Calculated properties

Crystal & Space group & Case & Functional & Substitutional energy [eV] \\
\hline
Hf$_3$Zr$_2$TiN$_6$ & P-3m1 & oxygen replacing nitrogen (site 2 of 3), on 1 of 24 sublattice sites & PBEsol & -1.20 \\
Hg$_2$Zn$_4$S$_3$Se$_3$ & P1 & chlorine replacing sulfur (site 2 of 3), on 1 of 6 sublattice sites & HSE06 & 0.81 \\